Q: What does HISS give for near-interface O vacancy in GeO2/Ge(111) (1.4 Å into the amorphous GeO2 from interface 1, at a site bonded to 2 Ge) (remark: one site in one model; shallow levels aren't counted)?
A: The stable charge across the gap of Ge is 0.00 e.